Calculated properties

| crystal | symmetry | case | method | remark | formation energy from the elements [eV/atom] |
|---|---|---|---|---|---|
| tetragonal Ba2As | I4/mmm, No. 139 | - | LDA | - | -0.9 |
| cubic TaIrGe | F-43m, No. 216 | - | rSCAN | - | -0.7 |
| trigonal KYSe2 | P-3m1, No. 164 | - | SCAN | doubtful: it includes the strain energy of another functional's geometry | -2.0 |
| tetragonal Cd4ZnO5 | I4, No. 79 | - | HSE06 | - | -1.1 |
| trigonal W4Nb2C3Si3 | P3m1, No. 156 | - | PET-MAD-S 1.6 (machine-learned potential) | - | -0.2 |
| SrGeAs2O8 | C2/m | - | mBEEF | - | -2.0 |
| tetragonal K2ZnSiTe4 | I-42m, No. 121 | - | N12 | - | -0.5 |
| Ca2AsI | R3m | - | PBEsol | - | -1.5 |
| tetragonal KBaAgVSe4 | I-4, No. 82 | - | PBEsol | - | -0.9 |
| orthorhombic BaRaSe2 | Pmmn, No. 59 | SL with (m, n) = (2, 2) | PBEsol | - | -2.0 |
| triclinic Sc2TaNbO8 | P-1, No. 2 | - | WC | doubtful: it includes the strain energy of another functional's geometry | -3.2 |
| Hg4ZnS5 | I-4m2 | - | SevenNet-0 (machine-learned potential) | - | -0.3 |
| tetragonal Bi2O2ClI | P4mm, No. 99 | - | mBEEF | - | -1.2 |
| Cs2RbRhF6 | R-3 | - | r2SCAN | doubtful | -2.6 |
| tetragonal CaSnTe2 | P4/mmm, No. 123 | - | PET-MAD-S 1.6 (machine-learned potential) | - | -1.1 |
| hexagonal YRuGa | P-62m, No. 189 | - | PET-OMat-S (machine-learned potential) | - | -0.5 |